DFT results

In3GaSe3S [P3m1, #156]; PET-OMat-S+D3(BJ) (machine-learned potential); softest optical mode frequency at q = 0 (negative if unstable): 18.08 cm^-1